When an O atom (bonded to 2 In and 1 Zn; 3.10 Å from the defect) at interstitial H (charge +1; as a hydroxyl; nearest metals Zn at 2.6 Å, Zn at 2.6 Å, In at 2.8 Å, In at 2.9 Å and Ga at 3.2 Å) in amorphous InGaZnO4 of low density (5.24 g/cm³) is calculated with r2SCAN meta-GGA (remark: not checked against measurements; a learned potential made the glass; without the cell's charged background, about 0.2 eV higher per unit of positive charge; with the core hole its sign may differ), the ΔE_B(O 1s, initial state) with respect to the pristine-film O average is -0.12 eV and the ΔE_B(O 1s, initial state) with respect to the same site in the defect-free cell is -0.06 eV.